MACE-MPA-0+D3(BJ) (machine-learned potential) gives Ti4Fe3RuAl8 in P-43m a volume per atom of 13.6 Å3/atom.
HSE06 predicts that Ba at the K position in KPbF2Br in C2/c (1 in 6) has a calculated widest gap in the density of states around E_F of 4.143 eV and a calculated occupied-unoccupied gap of 0.000 eV.
HSE06+D3(BJ) gives Bi at the S position (site 4 of 4) in Hf2SnS4Se2 in P3m1 (1 in 16) a substitution energy E_sub of 3.76 eV.
r2SCAN+rVV10 gives a neutral vacancy on the As sublattice (site 2 of 6) in ordered In0.125Al0.875As in Pmm2 (32-atom cell, from the pure elements) an energy of formation of 4.72 eV.
r2SCAN+rVV10 gives a (010) slab of W3Mo2Ni in Amm2 (9.7 Å film) an average DOS within approximately ±0.2 eV of the Fermi level of 0.843 states/eV per atom.
GGA-PBEsol predicts that the (010) surface of Ba3In4Ge2 in C2/m (7.1 Å film) has an average DOS within approximately ±0.2 eV of the Fermi level of 0.521 states/eV per atom.
r2SCAN+D3(BJ) gives Pd2S3 in Pmmn a volume per atom of 21.1 Å3/atom.
GAM predicts that a (100) slab of indium antimonide in P4_2/mnm (11.9 Å film) has a valence band maximum below the vacuum level of 4.56 eV. In experiments on InSb (F-43m), the ionisation energy is 4.77 eV.
LDA gives a (11-20) slab of KCrOsO6 in P312 (7.6 Å film) (remark: not the ground state) a valence band maximum below the vacuum level of 5.74 eV.
GFN1-xTB (tight binding) gives an atomically thin sheet of WMoS3Se a calculated widest gap in the density of states around E_F of 1.710 eV and a calculated occupied-unoccupied gap of 1.710 eV.
optB86b-vdW predicts that Ni7PdCu4Sn4 in Pmmm (remark: doubtful: it includes the strain energy of another functional's geometry) has an E_form of -0.14 eV atom⁻¹.
TM predicts that a (10-11) slab of AlB2-type chromium diboride (9.6 Å film) has a work function φ of 5.10 eV. In experiments on CrB2 (hexagonal, P6/mmm), the work function is 3.4 eV.
HISS predicts that a neutral Co-on-Mn antisite in a sheet of Mn2CoO6 (27-atom cell) (remark: not the ground state) has a valence band maximum below the vacuum level of 10.29 eV.
r2SCAN+SOC gives a neutral vacancy on the Ba sublattice (next to 3 Br, 1 Pd and 2 Pt) in Ba4PtPdBr2 in P2/m (32-atom cell, from the pure elements) (remark: doubtful: it includes the strain energy of another functional's geometry) an energy of formation of 2.40 eV.
GGA-PBEsol gives V substituting for Zr (14-fold site) in ZrCoSi2 in Immm (1 in 8) (remark: doubtful: it relaxed to a cell whose proportions differ from the given one's by over 8%) an average DOS within approximately ±0.4 eV of the Fermi level of 0.416 states/eV per atom, a spin polarization P close to the Fermi level of 7.62 %, a net spin magnetisation per cell of 0.926 Bohr magnetons and a maximum local spin moment of 1.062 Bohr magnetons.
OFR2 predicts that ZrOsFeSn in P-43m has an average DOS within approximately ±0.4 eV of the Fermi level of 0.319 states/eV per atom.
r²SCAN predicts that a (100) slab of Co4Ni3 in Immm (3.6 Å film) has a mean nearest-neighbor separation of 2.304 angstrom, a distance between the top and bottom atomic planes of the slab of 2.284 angstrom and a smallest interatomic separation of 2.217 angstrom.
optPBE-vdW predicts that Bi at the Ge position in zinc germanium arsenide in P-4m2 (1 in 8) has an average DOS within approximately ±0.4 eV of the Fermi level of 0.134 states/eV per atom.
r²SCAN gives a neutral vacancy on the B sublattice (site 2 of 2) in InB4Sb5 in Cm (30-atom cell) an average DOS within approximately ±0.4 eV of the Fermi level of 0.199 states/eV per atom.
r2SCAN+D3(BJ)+SOC gives a (100) slab of ordered Ba0.75Sr0.25 in C2/m (9.2 Å film) an average DOS within approximately ±0.2 eV of the Fermi level of 1.406 states/eV per atom.
HISS gives a thin film exposing the (100) face of TiPd2Sn (about 8 Å thick ({110} on the underlying tetragonal axes), with Rh for the outermost Pd) (remark: doubtful) a work function φ of 4.10 eV.
HSE06 predicts that silver aluminum telluride in P2_1/c has an average nearest-neighbor distance around Al (CN = 4) of 2.635 angstrom.
GAM predicts that Sn at the Ti position in CsCl-type TiRu (1 in 16) (remark: doubtful: it includes the strain energy of another functional's geometry) has a substitution energy E_sub of 0.20 eV.
r²SCAN predicts that a (11-20) slab of NaLuPo2 in R-3m (4.4 Å film) has a valence band maximum below the vacuum level of 5.29 eV.
GGA-PBEsol gives MnAl3 in I4/mmm an a of 3.748 angstrom and a length of lattice vector c of 7.838 angstrom.
r²SCAN gives a neutral Cu-on-Au antisite (next to 2 Cu and 6 Sn) in Au2CuSn3 in P312 (36-atom cell) an average DOS within approximately ±0.4 eV of the Fermi level of 0.358 states/eV per atom.
rVV10 predicts that digallium pentatelluride in C2/m (remark: doubtful) has a CBM effective mass of 0.40 m_0.
PBEsol+SOC predicts that the (010) surface of FePt3Ni4 in Immm (3.7 Å film) has a work function φ of 5.27 eV.
r²SCAN gives a (101) film of Hf3Si2 (about 8 Å thick) a work function φ of 3.75 eV.
optB88-vdW predicts that Sc2SnAs in R-3m has an average DOS within approximately ±0.4 eV of the Fermi level of 0.401 states/eV per atom.
r²SCAN predicts that Hf2MoPd in Fm-3m has an average DOS within approximately ±0.2 eV of the Fermi level of 0.379 states/eV per atom and a ⟨v_F⟩ of 4.433 10⁵ m/s.
GGA-PBEsol gives Al at the Si position (next to 3 Co and 1 Ni) in TaCoNiSi3 in R3m (1 in 12) a substitution energy E_sub of 0.65 eV.